DFT results

compound	symmetry	functional	result
CdAs2O6 (cadmium metaarsenate)	P-31m, #162	DFT-r2SCAN	one-dimensional rms displacement of Cd atoms at 298 K 0.078 Å; one-dimensional rms displacement of As atoms at 298 K 0.059 Å; one-dimensional rms displacement of O atoms at 298 K 0.073 Å
Ba6ZnRu2O12 (barium zinc ruthenium oxide)	C2/m, #12	DFT-r2SCAN	one-dimensional rms displacement of Ba atoms at 298 K 0.081 Å; one-dimensional rms displacement of Zn atoms at 298 K 0.084 Å; one-dimensional rms displacement of Ru atoms at 298 K 0.061 Å; one-dimensional rms displacement of O atoms at 298 K 0.091 Å
Mg2Cd2TeSe3	C2, #5	r²SCAN+rVV10	one-dimensional rms displacement of Mg atoms at 298 K 0.132 Å; one-dimensional rms displacement of Cd atoms at 298 K 0.143 Å; one-dimensional rms displacement of Te atoms at 298 K 0.125 Å; one-dimensional rms displacement of Se atoms at 298 K 0.122 Å
beta-MoB	Cmcm	DFT-r2SCAN	one-dimensional rms displacement of Mo atoms at 298 K 0.047 Å; one-dimensional rms displacement of B atoms at 298 K 0.062 Å
Zn2NiSeO6	C2/c	r²SCAN+U	one-dimensional rms displacement of Zn atoms at 298 K 0.079 Å; one-dimensional rms displacement of Ni atoms at 298 K 0.068 Å; one-dimensional rms displacement of Se atoms at 298 K 0.058 Å; one-dimensional rms displacement of O atoms at 298 K 0.079 Å
CrSb2S6	C2/m, #12	r²SCAN+rVV10	one-dimensional rms displacement of Cr atoms at 298 K 0.084 Å; one-dimensional rms displacement of Sb atoms at 298 K 0.094 Å; one-dimensional rms displacement of S atoms at 298 K 0.099 Å
BaFe2(SeO3)4	P2/c	r²SCAN+U	one-dimensional rms displacement of Ba atoms at 298 K 0.111 Å; one-dimensional rms displacement of Fe atoms at 298 K 0.089 Å; one-dimensional rms displacement of Se atoms at 298 K 0.094 Å; one-dimensional rms displacement of O atoms at 298 K 0.117 Å
CaBi2S4 (calcium bismuth sulfide)	Pnma, #62	r²SCAN+rVV10	one-dimensional rms displacement of Ca atoms at 298 K 0.115 Å; one-dimensional rms displacement of Bi atoms at 298 K 0.113 Å; one-dimensional rms displacement of S atoms at 298 K 0.110 Å
rock-salt cerium(III) nitride	-	DFT-r2SCAN	one-dimensional rms displacement of Ce atoms at 298 K 0.064 Å; one-dimensional rms displacement of N atoms at 298 K 0.090 Å
CsAl(NH2)4	P4/n	r²SCAN+rVV10	one-dimensional rms displacement of Cs atoms at 298 K 0.158 Å; one-dimensional rms displacement of Al atoms at 298 K 0.123 Å; one-dimensional rms displacement of N atoms at 298 K 0.166 Å; one-dimensional rms displacement of H atoms at 298 K 0.205 Å
BaLa2CoS5 (barium lanthanum cobalt sulfide)	I4/mcm, #140	DFT-r2SCAN	one-dimensional rms displacement of Ba atoms at 298 K 0.113 Å; one-dimensional rms displacement of La atoms at 298 K 0.086 Å; one-dimensional rms displacement of Co atoms at 298 K 0.091 Å; one-dimensional rms displacement of S atoms at 298 K 0.103 Å
SrIn2Se2S2	Cccm, #66	r²SCAN+rVV10	one-dimensional rms displacement of Sr atoms at 298 K 0.118 Å; one-dimensional rms displacement of In atoms at 298 K 0.116 Å; one-dimensional rms displacement of Se atoms at 298 K 0.114 Å; one-dimensional rms displacement of S atoms at 298 K 0.112 Å
CaZn7O8 (calcium zinc oxide)	P3m1, #156	DFT-r2SCAN	one-dimensional rms displacement of Ca atoms at 298 K 0.111 Å; one-dimensional rms displacement of Zn atoms at 298 K 0.091 Å; one-dimensional rms displacement of O atoms at 298 K 0.092 Å
BaSrF4 (barium strontium fluoride)	I4_1/amd, #141	DFT-r2SCAN	one-dimensional rms displacement of Ba atoms at 298 K 0.087 Å; one-dimensional rms displacement of Sr atoms at 298 K 0.087 Å; one-dimensional rms displacement of F atoms at 298 K 0.108 Å
Cd2PCl2	P2_1/c, #14	DFT-r2SCAN	one-dimensional rms displacement of Cd atoms at 298 K 0.156 Å; one-dimensional rms displacement of P atoms at 298 K 0.101 Å; one-dimensional rms displacement of Cl atoms at 298 K 0.148 Å
LiBa2Fe2N3	C2/c	DFT-r2SCAN	one-dimensional rms displacement of Li atoms at 298 K 0.125 Å; one-dimensional rms displacement of Ba atoms at 298 K 0.095 Å; one-dimensional rms displacement of Fe atoms at 298 K 0.086 Å; one-dimensional rms displacement of N atoms at 298 K 0.102 Å